First-principles data

* Bi2NiO6 (space group P42/mnm), start: HSE06: spin-polarised G0W0 from HSE06 margin from the conduction edge up to the lowest empty d level by G0W0 from HSE06 4.81 eV
* CuCr2O4 (space group I41/amd), start: HSE06: spin-polarised G0W0 from HSE06 margin from the conduction edge up to the lowest empty d level by G0W0 from HSE06 0.00 eV
* Cu3MgFe2O8 (space group C2/m), start: HSE06: spin-polarised G0W0 from HSE06 margin from the conduction edge up to the lowest empty d level by G0W0 from HSE06 0.00 eV